r2SCAN meta-GGA predicts that Nb at the Ga position in luzonite AlGa3As4 in P-43m (ordered phase of the alloy) has a Bader charge of the Nb atom (defect charge +2) of 1.48 e, a Bader charge of the Nb atom (defect charge +1) of 1.38 e and a Bader charge of the Nb atom (defect charge 0) of 1.24 e.